Relaxed structures from a DFT study of an N vacancy near the interface of HfO2 on GaN(0001)

They can include metastable forms and reference structures, such as a clean host or a free molecule. Learned potentials proposed many of the starting structures, and made any amorphous part.

A reaction's end (Ga75H5Hf36N74O73, charge +2), relaxed in HSE06:
263
Lattice="11.4785 0 0 -0.4415 11.47 0 0.3635 -0.1144 23.3649" pbc="T T T"
N 6.718 0.421 0.089
N 8.952 2.595 0.077
N 5.773 3.375 0.081
N 2.574 3.967 0.113
N 4.884 6.383 0.117
N 1.844 7.028 0.124
N 10.251 7.868 0.128
N 1.001 10.255 0.118
N 0.574 1.573 0.196
N 10.976 4.725 0.213
N 6.989 8.642 0.2
N 4.164 9.347 0.226
N 8.012 5.642 0.31
N 9.333 10.932 0.325
N 3.667 0.978 0.371
Ga 7.543 3.772 0.749
Ga 4.372 4.569 0.71
Ga 0.577 8.432 0.661
Ga 8.803 9.089 0.678
Ga 8.481 0.842 0.779
Ga 10.736 2.885 0.794
Ga 1.283 5.267 0.765
Ga 9.837 6.11 0.838
Ga 5.835 10.082 0.836
Ga 2.802 10.598 0.76
Ga 5.39 1.625 0.866
Ga 2.247 2.199 0.893
Ga 6.609 6.873 0.919
Ga 3.555 7.609 0.876
Ga -0.335 11.375 0.989
N 7.564 3.784 2.729
N 4.451 4.574 2.721
N 1.39 5.319 2.741
N 0.542 8.401 2.688
N 8.863 9.16 2.698
N 8.464 0.763 2.752
N 5.376 1.535 2.804
N 2.269 2.255 2.837
N 10.676 2.96 2.771
N 6.636 6.875 2.827
N 3.573 7.624 2.817
N 5.826 9.977 2.799
N 2.736 10.67 2.766
N 9.773 6.101 2.905
N -0.373 11.4 2.894
Ga 11.155 4.722 3.308
Ga 7.912 5.556 3.335
Ga 10.246 7.99 3.265
Ga 6.709 0.272 3.423
Ga 3.612 0.979 3.403
Ga 8.899 2.527 3.4
Ga 5.786 3.321 3.388
Ga 2.714 4.051 3.397
Ga 4.871 6.335 3.421
Ga 1.805 7.101 3.374
Ga 7.124 8.672 3.398
Ga 4.062 9.419 3.394
Ga 0.999 10.147 3.409
Ga 9.301 10.926 3.406
Ga 0.514 1.729 3.461
Ga 9.774 6.102 5.228
N 5.808 3.312 5.349
N 11.12 4.79 5.318
N 7.97 5.583 5.322
N 10.233 7.932 5.311
N 6.705 0.24 5.371
N 3.603 0.99 5.361
N 0.497 1.76 5.406
N 8.902 2.532 5.37
N 2.705 4.069 5.364
N 4.91 6.357 5.375
N 1.812 7.109 5.371
N 7.142 8.646 5.364
N 4.052 9.404 5.361
N 0.957 10.156 5.396
N 9.324 10.926 5.368
Ga 0.508 8.382 5.936
Ga 11.529 -0.03 5.991
Ga 8.46 0.742 6.012
Ga 5.375 1.512 5.967
Ga 2.279 2.27 5.979
Ga 10.654 3.037 6.031
Ga 7.576 3.798 5.993
Ga 4.478 4.573 5.988
Ga 1.378 5.326 6.004
Ga 6.675 6.88 6.004
Ga 3.592 7.634 5.994
Ga 8.884 9.16 6.02
Ga 5.815 9.924 5.995
Ga 2.739 10.678 5.99
H 9.887 6.11 7.224
N 11.54 -0.035 7.947
N 5.386 1.493 7.907
N 2.278 2.276 7.925
N 7.592 3.811 7.943
N 4.49 4.577 7.931
N 5.815 9.908 7.947
N 2.714 10.664 7.939
N 8.473 0.729 7.965
N 10.675 3.052 8.005
N 1.366 5.35 7.974
N 6.678 6.877 7.966
N 3.556 7.637 7.957
N 8.924 9.152 7.981
N 9.803 6.116 8.226
Ga 3.622 1.01 8.538
Ga 5.807 3.274 8.537
Ga 6.694 0.218 8.588
Ga 0.539 1.75 8.599
Ga 8.892 2.509 8.594
Ga 2.74 4.049 8.553
Ga 7.949 5.583 8.638
Ga 4.899 6.355 8.602
Ga 1.822 7.116 8.625
Ga 7.128 8.66 8.648
Ga 4.056 9.412 8.603
Ga 0.958 10.219 8.583
Ga 11.144 4.795 8.728
Ga 10.204 7.943 8.738
Ga 9.349 10.944 8.653
N 6.701 0.202 10.527
N 3.64 1.009 10.453
N 5.816 3.258 10.457
N 2.764 4.04 10.482
N 4.036 9.417 10.547
N 0.94 10.188 10.492
N 0.566 1.759 10.56
N 8.892 2.486 10.555
N 7.973 5.586 10.565
N 4.878 6.359 10.558
N 1.793 7.123 10.579
N 10.204 7.897 10.649
N 7.125 8.677 10.591
N 9.378 10.938 10.608
N 11.118 4.843 10.698
Ga 2.369 2.266 11.135
Ga 10.672 3.009 11.099
Ga 7.544 3.776 11.079
Ga 4.528 4.529 11.131
Ga 2.723 10.723 11.092
Ga 8.437 0.674 11.182
Ga 5.395 1.493 11.157
Ga 1.482 5.275 11.169
Ga 6.664 6.899 11.169
Ga 3.574 7.661 11.202
Ga 0.486 8.456 11.163
Ga 11.577 -0.016 11.268
Ga 9.703 6.111 11.33
Ga 5.776 9.945 11.279
Ga 8.871 9.178 11.373
O 10.593 2.773 12.932
O 7.516 3.675 12.936
O 4.8 4.23 12.948
H 8.852 9.262 12.923
O 2.497 11.032 12.861
O 5.357 1.278 12.95
O 2.49 2.393 13.016
O 2.073 5.286 12.956
O 6.404 6.896 12.996
O 0.643 8.631 13.009
O 0.337 0.085 13.123
O 8.302 0.611 13.093
O 9.263 6.256 13.085
O 3.392 7.866 13.071
O 5.645 9.919 13.128
Hf 8.815 2.463 13.925
Hf 1.542 7.051 13.923
Hf 0.698 1.937 14.003
Hf 6.443 5.1 14.102
Hf 3.923 0.831 14.168
Hf 5.138 8.044 14.195
Hf 3.359 4.351 14.359
Hf 1.234 10.211 14.352
O 4.708 6.037 14.621
Hf 6.885 11.084 14.636
O 11.447 5.993 14.696
Hf 9.438 6.193 15.027
O 6.814 9.009 14.985
O 8.982 4.101 15.059
O 1.886 0.81 15.154
O 1.484 3.425 15.196
O 3.093 10.459 15.16
O 10.463 1.841 15.374
O 3.974 2.535 15.448
O 2.424 5.924 15.441
O 5.571 0.393 15.545
O 7.75 1.701 15.517
O 1.451 8.299 15.491
O 7.439 6.299 15.567
O 6.018 4.093 15.783
O 11.328 10.174 15.806
O 8.546 10.734 15.873
O 4.286 8.384 16.116
O 9.695 7.946 16.236
Hf 0.705 4.956 16.34
Hf 10.713 0.183 16.691
Hf 6.021 2.225 16.709
Hf 7.842 8.864 16.666
Hf 9.378 3.147 16.91
O 9.984 5.271 16.865
Hf 4.199 10.393 16.856
Hf 2.534 2.21 17.041
Hf 2.988 7.133 17.025
O 6.24 10.172 17.139
Hf 0.005 8.597 17.174
O 4.658 5.873 17.326
O 2.44 4.341 17.355
Hf 6.687 5.465 17.42
O 0.732 6.605 17.515
O 0.846 1.223 17.552
O 7.544 3.453 17.577
O 11.38 3.63 17.638
O 3.551 0.515 17.707
O 6.924 7.501 17.899
O 2.066 8.9 17.871
O 9.811 1.449 18.046
O 4.427 2.819 18.102
O 10.641 10.203 18.199
O 6.115 0.919 18.354
O 8.208 9.576 18.674
Hf 3.839 4.721 18.791
O 8.417 5.792 18.832
O 4.424 9.857 18.85
Hf 10.384 5.616 18.867
O 3.065 6.709 19.095
O 10.43 7.64 19.145
Hf 11.533 2.264 19.199
O 5.873 4.837 19.242
Hf 6.387 10.57 19.163
O 2.134 2.746 19.337
Hf 4.337 1.133 19.62
O 10.068 3.716 19.652
Hf 7.919 7.59 19.714
Hf 2.851 8.953 19.722
Hf 9.65 10.479 19.959
O 11.406 0.567 20.318
O 8.364 0.167 20.431
O 6.444 8.914 20.426
O 2.341 10.738 20.353
O 5.722 0.054 20.744
O 5.552 2.5 20.695
O 1.333 5.129 20.792
O 1.349 7.913 20.844
O 3.897 4.704 20.945
O 9.041 8.744 21.011
Hf 6.16 4.404 21.144
O 10.058 5.894 21.097
O 3.995 7.955 21.133
O 6.884 6.462 21.185
O 2.957 1.483 21.345
O 11.68 2.853 21.311
O 7.934 3.418 21.288
Hf 10.841 7.83 21.288
O 11.159 9.87 21.265
Hf 2.152 3.349 21.416
Hf 2.639 6.447 21.387
Hf 7.094 1.333 21.491
Hf 1.44 -0.043 21.614
Hf 9.989 3.921 21.665
Hf 5.776 8.029 22.041
H 3.971 0.973 22.719
H 8.305 5.77 22.683
H 9.817 10.835 22.683
